BaSrTi2O6 [Pmm2], +1.5% uniaxial strain along [100] by PBEsol -> volume 12.4 Å³ per atom
AlCl3 [C2/m, No. 12], +2% biaxial strain in the (001) plane, other dimensions held by PBE+D3(BJ) -> lowest optical phonon at the zone centre (negative if imaginary) 108.6 cm⁻¹, mean electronic relative permittivity 3.050
Hf2Au [I4/mmm], -0.75% biaxial strain in the (001) plane by SCAN -> density of states within about 0.2 eV of the Fermi level 0.313 states/eV per atom, mean Fermi velocity 5.617 10⁵ m/s
Ti3NbB4 [Pm], -3.6% biaxial strain in the (010) plane, other dimensions held by PBE -> density of states within about 0.2 eV of the Fermi level 0.444 states/eV per atom, energy relative to the unstrained cell 53.19 meV/atom, mean in-plane stress, positive in tension -23.45 GPa
ordered Sn<sub>3</sub>Mg<sub>0.5</sub>Zn<sub>0.5</sub>O<sub>4</sub>, two-dimensional structure, in-plane strain: +1%, biaxial by HSE06 -> theoretical smallest direct gap 3.649 eV
BiFeO3 [P4mm] by PW91 (remark: not the ground state; doubtful: it includes the strain energy of another functional's geometry) -> energy of formation -1.32 eV per atom
TiCrCo4 [F-43m], -2.25% biaxial strain in the (001) plane, other dimensions held by PBE -> density of states within about 0.2 eV of the Fermi level 1.378 states/eV per atom, spin polarisation near the Fermi level -16.96 %, largest spin moment on one atom 2.182 μB, energy relative to the unstrained cell 14.55 meV/atom, mean in-plane stress, positive in tension -9.242 GPa
Ga<sub>3</sub>In<sub>3</sub>S<sub>2</sub>Se<sub>4</sub> [Cm, No. 8], -2.25% (001) biaxial strain, out-of-plane dimension fixed by SevenNet-0+D3(BJ) (machine-learned potential) -> energy relative to the unstrained cell 6.436 meV/atom, mean in-plane stress, positive in tension -1.897 GPa